Computed values

Pb1 S1 Se1 (space group P$\bar{4}$m2, #115) by vdW-DF-cx (remark: doubtful: it relaxed to a cell whose proportions differ from the given one's by over 8%) → density of states within about 0.2 eV of the Fermi level 0.543 states/eV per atom
Ag1 S2 Te1 (space group Pmn2$_1$, #31), biaxial ε$_∥$ = -1%, (010) plane by r²SCAN → longest distance from Te to its first shell of neighbours 2.378 Å, strain normal to the (010) plane 0.501 %
Cu1 Sc2 V3 (space group R$\bar{3}$m, #166) by PET-OMat-S (machine-learned potential) → elastic constant C44 43.27 GPa, Poisson's ratio (Hill average) 0.342, longitudinal speed of sound in a polycrystal 5.082 km/s, transverse speed of sound in a polycrystal 2.493 km/s, elastic Debye temperature 328.6 K
V2Mn3CoGe2 (space group R3m) by r²SCAN → volume 11.5 Å³ per atom
gray As, uniaxial strain ε = -2% along [1$\bar{1}$00] by PET-OMAD-S+D3(BJ) (machine-learned potential) (remark: doubtful: it relaxed to a cell whose proportions differ from the given one's by over 8%) → energy relative to the unstrained cell 2.391 meV/atom, uniaxial stress, positive in tension -1.927 GPa
C$_2$H$_7$N$_3$O$_2$ (space group P$\bar{1}$, #2) by PET-OMAD-S+D3(BJ) (machine-learned potential) (remark: without LO-TO splitting) → highest zone-center phonon 3129 cm⁻¹
As1 Ga1 In2 P2 (space group Immm, #71), P = 20 GPa by GGA-PBEsol → volume 16.8 Å³ per atom
Pb3 S2 Te1 (space group P$\bar{3}$m1, #164) by evGW0@r2SCAN → calculated smallest direct gap 0.840 eV
Ge2 Ni4 Si2 Ti3 (space group Immm, #71), biaxial ε$_∥$ = +2%, (001) plane by r²SCAN → lattice constant a 3.805 Å, lattice constant b 6.460 Å, lattice constant c 12.16 Å, density 6.443 g/cm³, mean distance to the nearest neighbour 2.405 Å, shortest distance from Si to its first shell of neighbours 2.319 Å
Hf3 S4 Se4 W1 (space group R3m, #160) by GGA-PBEsol → reflectance at 589 nm 36.81 %, refractive index at 589 nm 3.117, extinction coefficient at 589 nm 1.668, refractive index at 193 nm 2.214, extinction coefficient at 193 nm 1.934
Co3 Cu3 Mo4 (space group P3m1, #156) by GGA-PBEsol → formation energy 0.31 eV per atom
Ca6SnSiO2 (space group P4/mmm) by r²SCAN → shear modulus (Hill average) 52.71 GPa, Young's modulus (Hill average) 123.7 GPa, elastic constant C11 135.1 GPa, elastic constant C12 24.99 GPa, elastic constant C13 29.07 GPa